We ran r2SCAN+U on MnRhIrO6 (space group P-31c) and found that its zz component of the Mn electric-field-gradient tensor in its principal axis system is 1.50 ×10²¹ V/m², its quadrupole asymmetry parameter for manganese is 0.00, its size of the Mn NMR quadrupolar coupling CQ is 12.0 MHz, its highest ν_NQR(Mn) is 3.59 MHz, its zz component of the O electric-field-gradient tensor in its principal axis system is -7.66 ×10²¹ V/m² and its quadrupole asymmetry parameter for oxygen is 0.17.

We ran r2SCAN+rVV10 on Ag2AuSiTe4 (space group I-42m) and found that its zz component of the Ag electric-field-gradient tensor in its principal axis system is -3.11 ×10²¹ V/m², its quadrupole asymmetry parameter for silver is 0.00, its zz component of the Si electric-field-gradient tensor in its principal axis system is -0.05 ×10²¹ V/m², its quadrupole asymmetry parameter for silicon is 0.00, its zz component of the Te electric-field-gradient tensor in its principal axis system is 36.5 ×10²¹ V/m² and its quadrupole asymmetry parameter for tellurium is 0.33.

When KTlPuBr6 (space group No. 163) is calculated with r2SCAN+U, the zz component of the Br electric-field-gradient tensor in its principal axis system is 13.6 ×10²¹ V/m², the quadrupole asymmetry parameter for bromine is 0.40, the size of the Br NMR quadrupolar coupling CQ is 101 MHz and the highest ν_NQR(Br) is 52.0 MHz.

When Ti2Ni2Cu (space group P4/mbm) is calculated with r²SCAN, the zz component of the Ti electric-field-gradient tensor in its principal axis system is -2.45 ×10²¹ V/m², the quadrupole asymmetry parameter for titanium is 0.90, the size of the Ti NMR quadrupolar coupling CQ is 14.7 MHz, the highest ν_NQR(Ti) is 2.86 MHz, the zz component of the Ni electric-field-gradient tensor in its principal axis system is 5.50 ×10²¹ V/m² and the quadrupole asymmetry parameter for nickel is 0.26.

We ran r²SCAN on MgPd5S (space group No. 123) and found that its zz component of the Mg electric-field-gradient tensor in its principal axis system is -0.04 ×10²¹ V/m², its quadrupole asymmetry parameter for magnesium is 0.00, its size of the Mg NMR quadrupolar coupling CQ is 0.214 MHz, its highest ν_NQR(Mg) is 0.064 MHz, its zz component of the S electric-field-gradient tensor in its principal axis system is 0.64 ×10²¹ V/m² and its quadrupole asymmetry parameter for sulfur is 0.00.

When SrAg4Al4 (space group I4/m) is calculated with r²SCAN, the zz component of the Sr electric-field-gradient tensor in its principal axis system is 5.42 ×10²¹ V/m², the quadrupole asymmetry parameter for strontium is 0.00, the size of the Sr NMR quadrupolar coupling CQ is 40.0 MHz, the highest ν_NQR(Sr) is 6.66 MHz, the zz component of the Ag electric-field-gradient tensor in its principal axis system is 12.1 ×10²¹ V/m² and the quadrupole asymmetry parameter for silver is 0.16.

When FrK5I6 (space group No. 12) is calculated with r2SCAN+rVV10, the zz component of the Fr electric-field-gradient tensor in its principal axis system is 1.65 ×10²¹ V/m² and the quadrupole asymmetry parameter for francium is 0.08.

We ran r²SCAN on LaV2Fe9 (space group No. 166) and found that its zz component of the La electric-field-gradient tensor in its principal axis system is -5.66 ×10²¹ V/m², its quadrupole asymmetry parameter for lanthanum is 0.00, its size of the La NMR quadrupolar coupling CQ is 28.2 MHz, its highest ν_NQR(La) is 6.04 MHz, its zz component of the V electric-field-gradient tensor in its principal axis system is 0.26 ×10²¹ V/m² and its quadrupole asymmetry parameter for vanadium is 0.00.